Simulation summary

## Na2TeCl6 in R-3
r2SCAN+rVV10 results
distance to the next valence band: 0.89 eV